* pre-reaction complex of the gas-phase insertion MoOCl3 + SiF2 → MoO(SiClF2)Cl2, in the doublet electronic state: PBE0-D3(BJ)//ωB97X-D3(BJ) (remark: not checked against measurements) ΔH(298 K) relative to separated reactants -48.7 kJ/mol
* reactant complex of the gas-phase protolysis Co(tmeda)Cl2 + H2O2 → Co(tmeda)(OOH)Cl + HCl, quartet; tmeda: tetramethylethylenediamine: ωB97M-V//ωB97X-D3(BJ) (remark: not checked against measurements) ΔH(298 K) relative to separated reactants -66.3 kJ/mol